Rh_W in W(110) (site depth 4.4 Å) | rev-vdW-DF2 | vertical offset of Rh above the highest atoms of the clean substrate: -4.43 Å | Rh displacement from the ideal lattice site: 0.01 Å | distance between Rh and the closest W atom: 2.76 Å | Bader effective charge of Rh: -0.77 e | largest shift in a host atom's position: 0.05 Å
substitutional Rh at the Zr site 1.1 Å below the Si-terminated ZrSi2(021) surface, axes labelled so that c < a < b | rev-vdW-DF2 | vertical offset of Rh above the highest atoms of the clean substrate: -1.54 Å | Rh displacement from the ideal lattice site: 0.56 Å | distance between Rh and the closest Si atom: 2.39 Å | Bader effective charge of Rh: -0.80 e | largest shift in a host atom's position: 0.62 Å